formula; symmetry; case; theory; remark; result
rhombohedral Sb; R-3m; -; DFT-PBEsol; doubtful; DOS within ~0.2 eV of EF 0.090 states/eV per atom
Ni4GeSi3; R3; +1.5% biaxial strain in the (0001) plane; MACE-MPA-0 (machine-learned potential); -; cell volume per atom 11.8 Å³/atom